First-principles data

compound, space group, case, functional, electronic density of states near the Fermi level (within about 0.4 eV) [states/eV per atom]
BaMg6Sn2, P4/mmm, "neutral Sn-on-Mg antisite (14-fold site), 36-atom cell", GGA-PBEsol, 0.353